DFT results

Calculations on an O atom (bonded to 3 In and 1 Ga; 2.70 Å from the defect) at an O vacancy with one H 2.3 Å away (charge -1; as H on metal; the missing O was bonded to 4 In; the metals nearest to the vacant site are Ga at 1.6 Å, In at 2.2 Å, In at 2.3 Å, In at 2.6 Å and In at 3.7 Å) in amorphous In-Ga-O with In:Ga = 3:1 with HSE06 on r²SCAN geometries (remark: such values missed their lab check; a learned potential made the glass; it may ionize in a larger cell; metals trap two of the electrons, and in HSE06 such forms are almost never as stable as charge +1) yield a quadrupole coupling C_Q of ¹⁷O of 3.69 MHz.

Calculations on a surface Al atom (bonded to 3 N, and to C of the adsorbate; level with the adsorbate-free surface's top heavy atom) beside intact adsorbed GaEt3 on clean (10-10)-oriented AlN surface (adsorbate coverage of 1.08 per nm²) with r²SCAN+rVV10 (remark: at best metastable, as a reacted form is lower) yield a shortest bond length Al-N of 1.85 Å, a longest bond length Al-N of 1.88 Å and a bond length Al-C (to the adsorbate) of 2.14 Å.